Simulation summary

With r2SCAN+rVV10, we obtain for a Hf atom (in ClHf; bonded to Cl, and to 3 O of the surface) of the adsorbed product of the step O-H* + (O)2HfCl2* → (O)3HfCl* + HCl (earlier: HfCl4 binds at O-H and loses Cl as HCl, then the grafted group loses Cl as HCl to another O-H) on amorphous SiO2 with 4.1 OH groups/nm² (surface coverage 0.69 nm⁻²) (remark: one small patch, and a learned potential made the glass; the surface is metastable, as it has a lower form; the product may have lower forms) a d(Hf–Cl) of 2.33 Å, a d_min(Hf_ads–O_surf) of 1.89 Å, a longest Hf–O(surf) bond length of 1.98 Å and a z coordinate relative to the highest non-hydrogen atom of the slab without adsorbate of 0.3 Å.